First-principles data

crystal; symmetry; system; theory; remark; valence band maximum below the vacuum level [eV]
ordered SnS₁.₅Te₀.₅; -; two-dimensional crystal; HSE06; -; 6.46
PbCdSn₂Te₄; C2/m; (010) facet, slab thickness = 11.1 Å; PBEsol; -; 4.33
Sb₂OS₂; Cmc2₁; (110) facet, slab thickness = 3.7 Å; PBEsol; -; 5.70
YAgSe₂; P2₁2₁2₁; (001) facet, slab thickness = 13.6 Å; optB88-vdW; -; 6.11
Si2CGe; Fmm2; (100) surface, 3.5 Å film; TM; -; 4.68
CsGaH₄; Pnma; (100) facet, slab thickness = 9.9 Å; HSE06; -; 6.84
MgC2; P42/mnm; (110) surface, 13.9 Å film; HISS; -; 7.77
CoSb2O3Br2; P-1; sheet, 2 layers; HSE06; not the ground state; 6.80